First-principles data

compound, space group, system, method, result
InSrP, P3m1, -, WC, mean electron mass 0.25 m_e
Mg2SiSe4, Fd-3m, -, OFR2, volume 21.7 Å³/atom
BiSbAlS₄Br, Cm, biaxially strained by -1.6% in the (001) plane, r2SCAN+D3(BJ), "energy relative to the unstrained cell 3.592 meV/atom; mean in-plane stress, positive in tension -1.543 GPa"
Pd₆CdMg₃Si₂, R3m, -, PET-MAD-S 1.6 (machine-learned potential), shear modulus (Hill average) 52.12 GPa; Young's modulus (Hill average) 135.5 GPa; highest zone-centre vibration of the computed cell 411.6 cm⁻¹; Poisson's ratio (Hill average) 0.300; longitudinal speed of sound in a polycrystal 4.926 km/s; transverse speed of sound in a polycrystal 2.634 km/s